DFT results

Formula & Case & Method & Remark & Result \\
\hline
otherwise hydrogen-terminated Si(001) 2x1 surface & reaction Si2H6(g) → SiH3* + SiH3* (dissociative adsorption) at the two atoms of one dimer (bare Si and bare Si), 2.36 nm² cell & transition-state theory on r2SCAN+rVV10 & this method missed its lab check on barriers & base-10 logarithm of the rate constant (s⁻¹) at 800 °C, with the adsorbed state as the initial state 10.7; base-10 logarithm of the rate constant (s⁻¹) at 1000 °C, with the adsorbed state as the initial state 11.1 \\
clean Si(001)-2×1 with −1.5% in-plane biaxial strain & reaction Ge (adatom) + Si (top layer) → Ge (top layer) + Si (adatom) (an adatom's exchange into the top layer), 2.29 nm² cell & transition-state theory on HSE06-D3(BJ)//r2SCAN+rVV10 & not checked against measurements; a bare dimer is flat rather than buckled in some state; a spin crossing wasn't calculated; its electronic state is in doubt & log10 of the rate constant in s⁻¹ at 400 °C 2.7; log10 of the rate constant in s⁻¹ at 600 °C 5.1; log10 of the rate constant in s⁻¹ at 800 °C 6.6; log10 of the rate constant in s⁻¹ at 1000 °C 7.6 \\